{"formula": "amorphous In-Ga-Zn oxide (In:Ga:Zn = 2:3:1)", "case": "In atom (neighbours O at 2.16, 2.18, 2.20, 2.24, 2.30 and 2.32 Å; nearest metal Ga at 3.12 Å; 2.5 Å from the defect) at an O vacancy (charge +1; the missing O was bonded to 3 In; nearest metals In at 2.0 Å, In at 2.1 Å, In at 2.5 Å, Zn at 3.4 Å and Ga at 3.5 Å)", "xc": "HSE06 on r2SCAN geometries", "remark": "not checked against measurements; a learned potential made the glass; this method's Ga and In couplings were 30 to 70% too small in two measured radicals; the isotropic part lacks core polarization; this form is never the stable one in HSE06", "A_iso(¹¹⁵In) [MHz]": 92.0, "¹¹⁵In hyperfine coupling tensor principal component (smallest in magnitude) [MHz]": 89.0, "¹¹⁵In A-tensor principal value (middle by absolute value) [MHz]": 89.0, "A_max(¹¹⁵In) (hyperfine principal value of largest magnitude) [MHz]": 99.0}
{"formula": "amorphous InGaZnO4 of low density (4.75 g/cm³)", "case": "In atom (neighbours O at 1.99, 2.06, 2.14, 2.14 and 2.51 Å; nearest metal In at 3.13 Å; 2.62 Å from the defect) at interstitial H (charge 0; as H on metal; nearest metals Zn at 1.7 Å, In at 2.6 Å, In at 2.8 Å, In at 3.0 Å and Ga at 3.2 Å)", "xc": "LAK on r2SCAN geometries", "remark": "a learned potential made the glass; the structure isn't a minimum in HSE06; the isotropic part lacks core polarization; this form is never the stable one in HSE06", "A_iso(¹¹⁵In) [MHz]": -101, "¹¹⁵In hyperfine coupling tensor principal component (smallest in magnitude) [MHz]": -98.0, "¹¹⁵In A-tensor principal value (middle by absolute value) [MHz]": -100, "A_max(¹¹⁵In) (hyperfine principal value of largest magnitude) [MHz]": -104}
{"formula": "non-crystalline In-Ga oxide of metal composition In:Ga = 2:1", "case": "In atom (neighbours O at 2.02, 2.07, 2.09, 2.13 and 2.21 Å; nearest metal In at 3.08 Å; 5.3 Å from the defect) at an O vacancy (charge +1; the missing O was bonded to 2 In and 2 Ga; nearest metals Ga at 1.8 Å, Ga at 1.9 Å, In at 2.6 Å, In at 2.9 Å and Ga at 3.4 Å)", "xc": "DFT (r2SCAN)", "remark": "not checked against measurements; a learned potential made the glass; this method's Ga and In couplings were 30 to 70% too small in two measured radicals; the isotropic part lacks core polarization; this form is never the stable one in HSE06", "A_iso(¹¹⁵In) [MHz]": 60.6, "¹¹⁵In hyperfine coupling tensor principal component (smallest in magnitude) [MHz]": 57.0, "¹¹⁵In A-tensor principal value (middle by absolute value) [MHz]": 57.4, "A_max(¹¹⁵In) (hyperfine principal value of largest magnitude) [MHz]": 67.4}
{"formula": "amorphous In-Ga-Zn-O (In:Ga:Zn = 2:1:1)", "case": "In atom (neighbours O at 2.07, 2.12, 2.12, 2.16 and 2.20 Å; nearest metal Zn at 3.04 Å; 4.13 Å from the defect) at interstitial H (charge 0; as H on metal; nearest metals Zn at 1.7 Å, In at 2.1 Å, Zn at 2.6 Å, In at 2.8 Å and In at 3.0 Å)", "xc": "DFT (r2SCAN)", "remark": "a learned potential made the glass; the structure isn't a minimum in HSE06; this method's Ga and In couplings were 30 to 70% too small in two measured radicals; the isotropic part lacks core polarization; this form is never the stable one in HSE06", "A_iso(¹¹⁵In) [MHz]": -54.0, "¹¹⁵In hyperfine coupling tensor principal component (smallest in magnitude) [MHz]": -53.0, "¹¹⁵In A-tensor principal value (middle by absolute value) [MHz]": -54.1, "A_max(¹¹⁵In) (hyperfine principal value of largest magnitude) [MHz]": -54.9}
{"formula": "amorphous In-Ga oxide (In:Ga = 3:1)", "case": "In atom (neighbours O at 2.12, 2.28, 2.28, 2.33 and 2.42 Å; nearest metal Ga at 2.97 Å; 2.02 Å from the defect) with the most spin in its sphere at an O vacancy (charge +1; the missing O was bonded to 4 In; nearest metals In at 2.0 Å, In at 2.2 Å, In at 2.3 Å, In at 3.0 Å and Ga at 3.2 Å)", "xc": "HSE06 on r2SCAN geometries", "remark": "not checked against measurements; a learned potential made the glass; it may ionize in a larger cell; this method's Ga and In couplings were 30 to 70% too small in two measured radicals; the isotropic part lacks core polarization; this form is never the stable one in HSE06", "A_iso(¹¹⁵In) [MHz]": 5926, "¹¹⁵In hyperfine coupling tensor principal component (smallest in magnitude) [MHz]": 5855, "¹¹⁵In A-tensor principal value (middle by absolute value) [MHz]": 5858, "A_max(¹¹⁵In) (hyperfine principal value of largest magnitude) [MHz]": 6064}
{"formula": "amorphous In-Ga-Zn-O (In:Ga:Zn = 2:1:3)", "case": "In atom (neighbours O at 2.11, 2.17, 2.18, 2.19, 2.21 and 2.23 Å; nearest metal Zn at 2.88 Å; 3.48 Å from the defect) at an O vacancy holding one H (charge 0; as H on metal; the missing O was bonded to 2 In and 2 Zn; nearest metals Zn at 1.9 Å, In at 2.0 Å, Zn at 2.0 Å, In at 2.5 Å and In at 3.5 Å)", "xc": "DFT (r2SCAN)", "remark": "not checked against measurements; a learned potential made the glass; it may ionize in a larger cell; this method's Ga and In couplings were 30 to 70% too small in two measured radicals; the isotropic part lacks core polarization; this form is never the stable one in HSE06", "A_iso(¹¹⁵In) [MHz]": 74.0, "¹¹⁵In hyperfine coupling tensor principal component (smallest in magnitude) [MHz]": 72.5, "¹¹⁵In A-tensor principal value (middle by absolute value) [MHz]": 73.1, "A_max(¹¹⁵In) (hyperfine principal value of largest magnitude) [MHz]": 76.3}
{"formula": "amorphous In-Ga-Zn-O (In:Ga:Zn = 2:1:2)", "case": "In atom (neighbours O at 2.08, 2.13, 2.13, 2.17, 2.34 and 2.50 Å; nearest metal Ga at 2.88 Å; 5.6 Å from the defect) at an O vacancy (charge +1; the missing O was bonded to 1 In, 1 Ga and 1 Zn; nearest metals In at 2.1 Å, Zn at 2.2 Å, Ga at 2.5 Å, Zn at 3.4 Å and Zn at 3.5 Å)", "xc": "LAK on r2SCAN geometries", "remark": "not checked against measurements; a learned potential made the glass; it may ionize in a larger cell; the isotropic part lacks core polarization; this form is never the stable one in HSE06", "A_iso(¹¹⁵In) [MHz]": 88.0, "¹¹⁵In hyperfine coupling tensor principal component (smallest in magnitude) [MHz]": 86.0, "¹¹⁵In A-tensor principal value (middle by absolute value) [MHz]": 86.0, "A_max(¹¹⁵In) (hyperfine principal value of largest magnitude) [MHz]": 93.0}
{"formula": "non-crystalline In-Zn oxide of metal composition In:Zn = 1:2", "case": "In atom (neighbours O at 2.10, 2.16, 2.16, 2.22, 2.30 and 2.56 Å; nearest metal Zn at 3.06 Å; 4.36 Å from the defect) at interstitial H (charge 0; as H on metal; nearest metals Zn at 1.7 Å, In at 2.4 Å, Zn at 2.8 Å, In at 2.9 Å and Zn at 3.1 Å)", "xc": "LAK on r2SCAN geometries", "remark": "a learned potential made the glass; the structure isn't a minimum in HSE06; the isotropic part lacks core polarization; this form is never the stable one in HSE06", "A_iso(¹¹⁵In) [MHz]": -66.4, "¹¹⁵In hyperfine coupling tensor principal component (smallest in magnitude) [MHz]": -64.0, "¹¹⁵In A-tensor principal value (middle by absolute value) [MHz]": -67.3, "A_max(¹¹⁵In) (hyperfine principal value of largest magnitude) [MHz]": -68.0}
{"formula": "amorphous In-Ga-Zn-O (In:Ga:Zn = 3:1:1)", "case": "In atom (neighbours O at 2.07, 2.11, 2.13, 2.16 and 2.22 Å; nearest metal In at 3.25 Å; 3.79 Å from the defect) at an O vacancy (charge +1; the missing O was bonded to 1 In and 3 Zn; nearest metals In at 2.1 Å, Zn at 2.2 Å, Zn at 2.5 Å, Zn at 2.7 Å and Zn at 3.3 Å)", "xc": "LAK on r2SCAN geometries", "remark": "not checked against measurements; a learned potential made the glass; it may ionize in a larger cell; the isotropic part lacks core polarization; this form is never the stable one in HSE06", "A_iso(¹¹⁵In) [MHz]": 146, "¹¹⁵In hyperfine coupling tensor principal component (smallest in magnitude) [MHz]": 144, "¹¹⁵In A-tensor principal value (middle by absolute value) [MHz]": 144, "A_max(¹¹⁵In) (hyperfine principal value of largest magnitude) [MHz]": 149}
{"formula": "amorphous In-Ga-Zn-O (In:Ga:Zn = 1:4:1)", "case": "In atom (neighbours O at 2.10, 2.18, 2.32 and 2.35 Å; H at 2.04 Å; nearest metal Ga at 2.95 Å; 1.84 Å from the defect) at an O vacancy holding one H (charge 0; as H on metal; the missing O was bonded to 1 In, 1 Ga and 1 Zn; nearest metals Ga at 1.7 Å, In at 1.8 Å, Zn at 2.1 Å, Ga at 3.5 Å and Zn at 3.6 Å)", "xc": "DFT (r2SCAN)", "remark": "not checked against measurements; a learned potential made the glass; it may ionize in a larger cell; this method's Ga and In couplings were 30 to 70% too small in two measured radicals; the isotropic part lacks core polarization; this form is never the stable one in HSE06", "A_iso(¹¹⁵In) [MHz]": 1721, "¹¹⁵In hyperfine coupling tensor principal component (smallest in magnitude) [MHz]": 1663, "¹¹⁵In A-tensor principal value (middle by absolute value) [MHz]": 1674, "A_max(¹¹⁵In) (hyperfine principal value of largest magnitude) [MHz]": 1825}
{"formula": "amorphous In-Ga-Zn-O (In:Ga:Zn = 1:3:2)", "case": "In atom (neighbours O at 2.04, 2.07, 2.09 and 2.14 Å; nearest metal Zn at 3.29 Å; 2.37 Å from the defect) at an O vacancy (charge +1; the missing O was bonded to 2 In, 1 Ga and 1 Zn; nearest metals In at 2.1 Å, Zn at 2.2 Å, In at 2.4 Å, Ga at 3.0 Å and Zn at 3.1 Å)", "xc": "DFT (r2SCAN)", "remark": "not checked against measurements; a learned potential made the glass; this method's Ga and In couplings were 30 to 70% too small in two measured radicals; the isotropic part lacks core polarization; this form is never the stable one in HSE06", "A_iso(¹¹⁵In) [MHz]": 159, "¹¹⁵In hyperfine coupling tensor principal component (smallest in magnitude) [MHz]": 152, "¹¹⁵In A-tensor principal value (middle by absolute value) [MHz]": 154, "A_max(¹¹⁵In) (hyperfine principal value of largest magnitude) [MHz]": 171}
{"formula": "amorphous In-Ga-Zn-O (In:Ga:Zn = 1:1:2)", "case": "In atom (neighbours O at 2.10, 2.11, 2.14 and 2.18 Å; nearest metal Zn at 2.81 Å; 2.06 Å from the defect) with the most spin in its sphere at an O vacancy (charge +1; the missing O was bonded to 3 In and 1 Zn; nearest metals Zn at 1.9 Å, In at 2.1 Å, In at 2.4 Å, In at 2.7 Å and Zn at 3.6 Å)", "xc": "LAK on r2SCAN geometries", "remark": "not checked against measurements; a learned potential made the glass; it may ionize in a larger cell; the isotropic part lacks core polarization; this form is never the stable one in HSE06", "A_iso(¹¹⁵In) [MHz]": 3708, "¹¹⁵In hyperfine coupling tensor principal component (smallest in magnitude) [MHz]": 3634, "¹¹⁵In A-tensor principal value (middle by absolute value) [MHz]": 3638, "A_max(¹¹⁵In) (hyperfine principal value of largest magnitude) [MHz]": 3852}
{"formula": "amorphous In-Ga oxide (In:Ga = 1:5)", "case": "metal with the most spin at an O vacancy holding one H (charge 0; with one electron trapped on metals)", "xc": "LAK on r2SCAN geometries", "remark": "not checked against measurements; a learned potential made the glass; the isotropic part lacks core polarization; such forms are almost never the stable ones; most sites may ionize in a larger cell; some sites aren't minima in HSE06", "isotropic ¹¹⁵In hyperfine coupling (mean over 5 sites where that is In) [MHz]": 4661, "lowest ¹¹⁵In Fermi contact hyperfine coupling over 5 sites where the metal in question is In [MHz]": 2676, "maximum ¹¹⁵In a_iso across the 5 sites where that metal is indium [MHz]": 6592, "scatter (1σ) of the isotropic ¹¹⁵In hyperfine coupling (over 5 sites where that is In) [MHz]": 1631}
{"formula": "amorphous In-Ga-Zn oxide (In:Ga:Zn = 4:2:3)", "case": "In atom (neighbours O at 2.06, 2.08, 2.17, 2.19 and 2.24 Å; nearest metal In at 3.09 Å; 2.48 Å from the defect) at interstitial H (charge 0; as H on metal; nearest metals In at 2.0 Å, In at 2.2 Å, Ga at 2.3 Å, In at 2.5 Å and In at 3.3 Å)", "xc": "DFT (r2SCAN)", "remark": "a learned potential made the glass; this method's Ga and In couplings were 30 to 70% too small in two measured radicals; the isotropic part lacks core polarization; this form is never the stable one in HSE06", "A_iso(¹¹⁵In) [MHz]": -60.6, "¹¹⁵In hyperfine coupling tensor principal component (smallest in magnitude) [MHz]": -58.8, "¹¹⁵In A-tensor principal value (middle by absolute value) [MHz]": -60.7, "A_max(¹¹⁵In) (hyperfine principal value of largest magnitude) [MHz]": -62.4}
{"formula": "non-crystalline In-Zn oxide of metal composition In:Zn = 1:1", "case": "In atom (neighbours O at 2.11, 2.13, 2.18, 2.22, 2.25 and 2.33 Å; nearest metal Zn at 2.98 Å; 5.38 Å from the defect) at an O vacancy (charge +1; the missing O was bonded to 1 In and 2 Zn; nearest metals Zn at 1.7 Å, Zn at 1.9 Å, In at 2.4 Å, In at 3.4 Å and Zn at 3.6 Å)", "xc": "HSE06 on r2SCAN geometries", "remark": "not checked against measurements; a learned potential made the glass; it may ionize in a larger cell; this method's Ga and In couplings were 30 to 70% too small in two measured radicals; the isotropic part lacks core polarization; this form is never the stable one in HSE06", "A_iso(¹¹⁵In) [MHz]": 76.8, "¹¹⁵In hyperfine coupling tensor principal component (smallest in magnitude) [MHz]": 74.5, "¹¹⁵In A-tensor principal value (middle by absolute value) [MHz]": 74.8, "A_max(¹¹⁵In) (hyperfine principal value of largest magnitude) [MHz]": 81.2}
{"formula": "non-crystalline In-Ga oxide of metal composition In:Ga = 1:2", "case": "In atom (neighbours O at 2.10, 2.11, 2.12, 2.14 and 2.15 Å; nearest metal Ga at 2.93 Å; 4.26 Å from the defect) at an O vacancy holding two H (charge +1; as two H on metals; the missing O was bonded to 1 In and 2 Ga; nearest metals Ga at 1.8 Å, In at 2.4 Å, In at 3.1 Å, Ga at 3.3 Å and Ga at 3.4 Å)", "xc": "HSE06 on r2SCAN geometries", "remark": "a learned potential made the glass; this method's Ga and In couplings were 30 to 70% too small in two measured radicals; the isotropic part lacks core polarization; this form is never the stable one in HSE06", "A_iso(¹¹⁵In) [MHz]": 16.0, "¹¹⁵In hyperfine coupling tensor principal component (smallest in magnitude) [MHz]": 14.5, "¹¹⁵In A-tensor principal value (middle by absolute value) [MHz]": 14.5, "A_max(¹¹⁵In) (hyperfine principal value of largest magnitude) [MHz]": 18.9}
{"formula": "amorphous In-Ga-Zn-O (In:Ga:Zn = 10:1:1)", "case": "In atom (neighbours O at 2.01, 2.11, 2.11 and 2.19 Å; nearest metal In at 3.05 Å; 2.18 Å from the defect) with the most spin in its sphere at an O vacancy (charge +1; the missing O was bonded to 4 In; nearest metals In at 2.2 Å, In at 2.2 Å, In at 2.3 Å, In at 2.3 Å and In at 3.4 Å)", "xc": "DFT (r2SCAN)", "remark": "not checked against measurements; a learned potential made the glass; it may ionize in a larger cell; this method's Ga and In couplings were 30 to 70% too small in two measured radicals; the isotropic part lacks core polarization; this form is never the stable one in HSE06", "A_iso(¹¹⁵In) [MHz]": 1465, "¹¹⁵In hyperfine coupling tensor principal component (smallest in magnitude) [MHz]": 1419, "¹¹⁵In A-tensor principal value (middle by absolute value) [MHz]": 1422, "A_max(¹¹⁵In) (hyperfine principal value of largest magnitude) [MHz]": 1555}
{"formula": "amorphous In-Ga-Zn-O (In:Ga:Zn = 4:1:1)", "case": "In atom (neighbours O at 2.03, 2.08, 2.08 and 2.08 Å; nearest metal Zn at 3.02 Å; 2.51 Å from the defect) at an O vacancy holding one H (charge 0; as H on metal; the missing O was bonded to 3 In and 1 Ga; nearest metals In at 1.8 Å, In at 1.9 Å, In at 2.5 Å, In at 3.3 Å and In at 3.4 Å)", "xc": "DFT (r2SCAN)", "remark": "not checked against measurements; a learned potential made the glass; it may ionize in a larger cell; this method's Ga and In couplings were 30 to 70% too small in two measured radicals; the isotropic part lacks core polarization; this form is never the stable one in HSE06", "A_iso(¹¹⁵In) [MHz]": 55.4, "¹¹⁵In hyperfine coupling tensor principal component (smallest in magnitude) [MHz]": 53.7, "¹¹⁵In A-tensor principal value (middle by absolute value) [MHz]": 54.9, "A_max(¹¹⁵In) (hyperfine principal value of largest magnitude) [MHz]": 57.6}
{"formula": "amorphous In-Ga-Zn-O (In:Ga:Zn = 1:2:1)", "case": "In atom (neighbours O at 2.03, 2.12, 2.19 and 2.20 Å; nearest metal Ga at 3.16 Å; 3.3 Å from the defect) with the most spin in its sphere at an O vacancy holding one H (charge 0; as H on metal; the missing O was bonded to 1 In and 2 Ga; nearest metals Ga at 1.9 Å, In at 2.1 Å, Ga at 2.6 Å, Zn at 2.7 Å and In at 3.3 Å)", "xc": "DFT (r2SCAN)", "remark": "not checked against measurements; a learned potential made the glass; this method's Ga and In couplings were 30 to 70% too small in two measured radicals; the isotropic part lacks core polarization; this form is never the stable one in HSE06", "A_iso(¹¹⁵In) [MHz]": 2213, "¹¹⁵In hyperfine coupling tensor principal component (smallest in magnitude) [MHz]": 2124, "¹¹⁵In A-tensor principal value (middle by absolute value) [MHz]": 2126, "A_max(¹¹⁵In) (hyperfine principal value of largest magnitude) [MHz]": 2389}
{"formula": "non-crystalline In-Ga oxide of metal composition In:Ga = 1:1", "case": "In atom (neighbours O at 2.06, 2.12, 2.17, 2.19, 2.30 and 2.45 Å; nearest metal In at 3.16 Å; 5.32 Å from the defect) at an O vacancy (charge +1; the missing O was bonded to 2 In and 1 Ga; nearest metals In at 2.0 Å, Ga at 3.1 Å, In at 3.1 Å, Ga at 3.2 Å and Ga at 3.2 Å)", "xc": "DFT (r2SCAN)", "remark": "not checked against measurements; a learned potential made the glass; this method's Ga and In couplings were 30 to 70% too small in two measured radicals; the isotropic part lacks core polarization; this form is never the stable one in HSE06", "A_iso(¹¹⁵In) [MHz]": 58.1, "¹¹⁵In hyperfine coupling tensor principal component (smallest in magnitude) [MHz]": 57.4, "¹¹⁵In A-tensor principal value (middle by absolute value) [MHz]": 57.8, "A_max(¹¹⁵In) (hyperfine principal value of largest magnitude) [MHz]": 59.1}
{"formula": "amorphous In-Ga-Zn-O (In:Ga:Zn = 5:1:3)", "case": "In atom (neighbours O at 2.11, 2.16, 2.17, 2.21 and 2.46 Å; nearest metal Zn at 3.02 Å; 2.11 Å from the defect) at an O vacancy (charge +1; the missing O was bonded to 3 In and 1 Zn; nearest metals Zn at 1.9 Å, In at 2.1 Å, In at 2.2 Å, In at 2.8 Å and Zn at 3.0 Å)", "xc": "LAK on r2SCAN geometries", "remark": "not checked against measurements; a learned potential made the glass; it may ionize in a larger cell; the isotropic part lacks core polarization; this form is never the stable one in HSE06", "A_iso(¹¹⁵In) [MHz]": 1491, "¹¹⁵In hyperfine coupling tensor principal component (smallest in magnitude) [MHz]": 1447, "¹¹⁵In A-tensor principal value (middle by absolute value) [MHz]": 1448, "A_max(¹¹⁵In) (hyperfine principal value of largest magnitude) [MHz]": 1577}
{"formula": "amorphous In-Ga-Zn-O (In:Ga:Zn = 1:1:4)", "case": "In atom (neighbours O at 2.10, 2.11, 2.12, 2.16 and 2.20 Å; nearest metal Zn at 3.03 Å; 5.16 Å from the defect) at an O vacancy (charge +1; the missing O was bonded to 1 In, 1 Ga and 2 Zn; nearest metals Ga at 1.8 Å, Zn at 2.0 Å, In at 2.5 Å, Zn at 2.6 Å and Ga at 3.2 Å)", "xc": "LAK on r2SCAN geometries", "remark": "not checked against measurements; a learned potential made the glass; the isotropic part lacks core polarization; this form is never the stable one in HSE06", "A_iso(¹¹⁵In) [MHz]": 31.4, "¹¹⁵In hyperfine coupling tensor principal component (smallest in magnitude) [MHz]": 30.1, "¹¹⁵In A-tensor principal value (middle by absolute value) [MHz]": 30.3, "A_max(¹¹⁵In) (hyperfine principal value of largest magnitude) [MHz]": 33.8}
{"formula": "amorphous In-Ga-Zn-O (In:Ga:Zn = 1:3:6)", "case": "In atom (neighbours O at 2.07, 2.12, 2.15, 2.30 and 2.34 Å; H at 2.05 Å; nearest metal Zn at 3.04 Å; 2.05 Å from the defect) at an O vacancy holding one H (charge 0; as H on metal; the missing O was bonded to 1 In, 1 Ga and 2 Zn; nearest metals Zn at 1.7 Å, Zn at 1.9 Å, Ga at 2.2 Å, In at 2.3 Å and Zn at 2.8 Å)", "xc": "HSE06 on r2SCAN geometries", "remark": "not checked against measurements; a learned potential made the glass; it may ionize in a larger cell; this method's Ga and In couplings were 30 to 70% too small in two measured radicals; the isotropic part lacks core polarization; this form is never the stable one in HSE06", "A_iso(¹¹⁵In) [MHz]": 188, "¹¹⁵In hyperfine coupling tensor principal component (smallest in magnitude) [MHz]": 177, "¹¹⁵In A-tensor principal value (middle by absolute value) [MHz]": 179, "A_max(¹¹⁵In) (hyperfine principal value of largest magnitude) [MHz]": 207}
{"formula": "amorphous In-Ga-Zn-O (In:Ga:Zn = 3:1:2)", "case": "In atom (neighbours O at 2.12, 2.17, 2.18, 2.22, 2.29 and 2.56 Å; nearest metal Zn at 3.09 Å; 3.07 Å from the defect) at interstitial H (charge 0; as H on metal; nearest metals In at 2.4 Å, Zn at 2.7 Å, Zn at 2.8 Å, Zn at 3.0 Å and In at 3.1 Å)", "xc": "DFT (r2SCAN)", "remark": "a learned potential made the glass; the structure isn't a minimum in HSE06; this method's Ga and In couplings were 30 to 70% too small in two measured radicals; the isotropic part lacks core polarization; this form is never the stable one in HSE06", "A_iso(¹¹⁵In) [MHz]": -28.0, "¹¹⁵In hyperfine coupling tensor principal component (smallest in magnitude) [MHz]": -27.2, "¹¹⁵In A-tensor principal value (middle by absolute value) [MHz]": -28.0, "A_max(¹¹⁵In) (hyperfine principal value of largest magnitude) [MHz]": -28.7}